Q: What does rVV10 give for BiSbSTeSe (Cm, no. 8) (+2% equibiaxial strain in (100), other strain components zero)?
A: The lowest zone-center optical phonon frequency (negative if imaginary) is -41.11 cm-1.

Task: estimate the HSE result for chalcopyrite CuAlS2 (I-42d) (+1.5% biaxial strain in the (110) plane).
Answer: (110) out-of-plane strain -1.098 %

Q: What does GAM give for PtNiSi (P4₂/mmc, no. 131)?
A: The DOS within ~0.2 eV of EF is 0.555 states/eV per atom, the GH is 49.51 GPa, the Hill Young's modulus EH is 136.3 GPa, the stiffness matrix element C11 is 267.1 GPa, the stiffness matrix element C12 is 128.9 GPa and the stiffness matrix element C13 is 153.1 GPa.

Task: estimate the HSE12 result for Ti₃N₄ (Pnma, no. 62).
Answer: calculated band-gap energy 1.26 eV
Experimentally, Ti3N4 (phase not stated) has an optical gap of 0.93 eV.

Q: What does GGA-PBEsol give for Co₂FePb (Fm3̄m, no. 225)?
A: The DOS within ~0.2 eV of EF is 1.329 states/eV per atom, the Fermi velocity averaged over the Fermi surface is 1.807 10⁵ m/s, the DOS spin polarization near EF is -72.24 %, the GH is 34.05 GPa, the Hill Young's modulus EH is 95.41 GPa and the stiffness matrix element C11 is 183.7 GPa.

Q: What does r2SCAN+SOC give for BaSrAsI (R3m, no. 160)?
A: The volume is 39.1 Å³/atom.

Q: What does MS-PBEl give for AgBGeO₄ (I4̄, no. 82)?
A: The effective mass of electrons is 0.39 mₑ.

Task: estimate the vdW-DF-cx result for TiNbCo₂NiAl (C2/m, no. 12) (remark: doubtful: it includes the strain energy of another functional's geometry).
Answer: ΔHf -0.35 eV/atom

Task: estimate the r²SCAN result for RhPt₂Zn (Cmmm, no. 65).
Answer: DOS within ~0.2 eV of EF 0.726 states/eV per atom and Fermi velocity averaged over the Fermi surface 5.434 10⁵ m/s

Task: estimate the r²SCAN result for Ba3AlN3 (P63/m).
Answer: density 4.918 g/cc, mean distance to the closest neighbouring atom 2.198 angstrom, unit-cell edge length a 8.163 angstrom, lattice constant c 5.629 angstrom and ⟨dNN⟩ (Al site, 3-fold coordination) 1.842 angstrom

Q: What does GGA-PBEsol give for Ga₃AlBP₅ (R3m, no. 160) (ε_[112̄0] = -2.25%, uniaxial)?
A: The volume is 18.2 Å³/atom.

Task: estimate the GGA-PBEsol result for Ac₄Se₃STe₂ (Cm, no. 8) (ε_[010] = -0.5%, uniaxial).
Answer: longest S–X distance (X = first-shell neighbor) 3.015 angstrom and strain averaged over the two transverse directions 0.204 %